Crystal	Method	Interfacial distance [angstrom]
interface between Pd (001) and BaF$_2$ (111) (fluorite structure)	r2SCAN+rVV10	2.29
interface between Ag (111) and ZrO$_2$ (001) (baddeleyite structure)	r2SCAN+rVV10	2.11
interface between W (110) and LiGaO$_2$ (100) (β-NaFeO2 structure)	r2SCAN+rVV10	2.03
interface between Pt (001) and SrO-terminated SrTiO$_3$ (001) (cubic perovskite structure)	r2SCAN+rVV10	2.43
interface between Ni (111) and LaPO$_4$ (010) (monazite structure)	r2SCAN+rVV10	1.71
Pd(111) on Y2Si2O7(111) (thortveitite structure)	r2SCAN+rVV10	1.78
Ni(001) on AlPO4(10−12) (berlinite structure)	r2SCAN+rVV10	1.54
interface between Cd (0001) and HfO$_2$ (001) (baddeleyite structure)	r2SCAN+rVV10	2.30
interface between Pb (111) and Nb$_2$O$_5$ (110) (B-type pentoxide structure)	r2SCAN+rVV10	2.24
Pt(111) on NiSi(011) (MnP structure)	r2SCAN+rVV10	1.74
interface between Ta (110) and TaSi$_2$ (11−21) (C40 structure)	r2SCAN+rVV10	1.93
Ir(001) on CaMoO4(001) (scheelite structure)	r2SCAN+rVV10	1.56
interface between Ti (0001) and SiC (11−20) (4H structure)	r2SCAN+rVV10	1.73
Ti(0001) on KMgF3(110) (cubic perovskite structure)	r2SCAN+rVV10	1.52
interface between Pt (001) and ZnF$_2$ (110) (rutile structure)	r2SCAN+rVV10	1.95
interface between Rh (001) and SnO$_2$ (100) (rutile structure)	r2SCAN+rVV10	1.57
interface between Ni (001) and ZrO$_2$ (111) (baddeleyite structure)	r2SCAN+rVV10	1.43
interface between CuPd (110) and YAlO$_3$ (100) (orthorhombic perovskite structure)	r2SCAN+rVV10	2.05
interface between Cu (111) and ZnTiO$_3$ (0001) (ilmenite structure)	r2SCAN+rVV10	2.04
Nb(110) on CaO(110) (rock salt structure)	r2SCAN+rVV10	2.38
interface between CuPd (110) and YF$_3$ (010) (β-YF3 structure)	r2SCAN+rVV10	2.41
interface between Nb (110) and YF$_3$ (001) (β-YF3 structure)	r2SCAN+rVV10	2.17
interface between In (101) and HfO$_2$ (001) (baddeleyite structure)	r2SCAN+rVV10	2.22
interface between TiN (001) and Zr-terminated CaZrO$_3$ (010) (orthorhombic perovskite structure)	r2SCAN+rVV10	2.11
interface between Nb (110) and NiSi (011) (MnP structure)	r2SCAN+rVV10	1.63
interface between Ti (0001) and La$_2$O$_3$ (0001) (A-type sesquioxide structure)	r2SCAN+rVV10	1.19
interface between Au (111) and WO$_3$ (001) (monoclinic tungsten trioxide structure)	r2SCAN+rVV10	2.21
interface between Ru (0001) and SrMoO$_4$ (112) (scheelite structure)	r2SCAN+rVV10	1.64
Al(111) on NiGe(111) (MnP structure)	r2SCAN+rVV10	1.89
interface between Ti (0001) and C (0001) (graphite structure)	r2SCAN+rVV10	1.91
interface between CuZn (110) and LaAlO$_3$ (10−14) (rhombohedral perovskite structure)	r2SCAN+rVV10	2.27
interface between Bi (0001) and Zr-terminated CaZrO$_3$ (010) (orthorhombic perovskite structure)	r2SCAN+rVV10	2.74